Simulation summary

amorphous InGaZnO4 (cooled at 270 K/ps), Ga atom (neighbours O at 1.82, 1.84 and 1.88 Å; nearest metal Zn at 3.00 Å; 1.6 Å from the defect) with the most spin in its sphere at an O vacancy (charge +1; the missing O was bonded to 1 Ga and 2 Zn; nearest metals Ga at 1.6 Å, Zn at 2.0 Å, Zn at 2.4 Å, Ga at 2.7 Å and Ga at 2.7 Å)
functional: LAK on r²SCAN geometries
remark: a learned potential made the glass; this form is never the stable one in HSE06
integrated s spin density within the atom's PAW sphere: 0.104 electrons
p spin population ρp inside the atom's PAW sphere: 0.102 electrons
d-orbital spin population in the atom's PAW sphere: 0.008 electrons